cubic GaSb, interstitial hydrogen atom (H_{i}), charge +1, atom: Ga with 1 H at 1.81 Å and 3 Sb at 2.62 Å, 1.8 Å from the defect; r2SCAN ΔSCF (remark: such values missed their lab check, which had only other elements; one k-point can split like atoms by about 0.3 eV); initial-state term of ΔEB(Ga 2p) (defective minus perfect crystal): 0.58 eV
wurtzite GaN, substitutional arsenic on the nitrogen site paired with substitutional cadmium on the gallium site (As_{N}–Cd_{Ga}), charge +1, atom: Ga with 3 N at 1.91 to 1.95 Å and 1 As at 2.30 Å, 2.3 Å from the defect; r2SCAN ΔSCF (remark: such values missed their lab check, which had only other elements); initial-state term of ΔEB(Ga 2p) (defective minus perfect crystal): 0.76 eV